{"compound": "GaNi4Si", "space_group": "P2_1/m", "method": "DFT-r2SCAN", "average volume per atom [Å3/atom]": 11}
{"compound": "F2KO2Os", "space_group": "P4/mbm", "method": "a test of r2SCAN+rVV10's magnetic order (no splitting calculated)", "HSE06-calculated average altermagnetic (AM) splitting of opposite-spin bands [eV]": 0.000}